When the (100) surface plane of NbRhSi (Pnma, No. 62) (top layer Rh, then Si and, on the other side, top layer Nb, then Nb) is calculated with r²SCAN, the mean specific surface energy is 2.95 J/m² and the half the trace of the mean surface stress tensor (tensile positive) is 3.1 N/m.
We ran r²SCAN on the (011) surface of RuSbAs (Pmn21) (ending in As over As and Ru and, on the other side, ending in Sb over Sb and Ru) and found that its mean specific surface energy is 1.29 J/m² and its half the trace of the mean surface stress tensor (tensile positive) is 0.9 N/m.
When the (001) surface plane of Y₃Si₄ (Cmcm, No. 63) (top layer Si, then Y and, on the other side, top layer Y, then Si) is calculated with r²SCAN, the mean specific surface energy is 1.06 J/m² and the half the trace of the mean surface stress tensor (tensile positive) is 1.1 N/m.
We ran r²SCAN on the (100) surface plane of Sc₂Rh₅P₂ (P4/mmm, No. 123) (top layer Sc₂Rh₂, then Rh₃P₂ and, on the other side, top layer Rh₃P₂, then Sc₂Rh₂) and found that its mean specific surface energy is 2.16 J/m² and its half the trace of the mean surface stress tensor (tensile positive) is 2.1 N/m.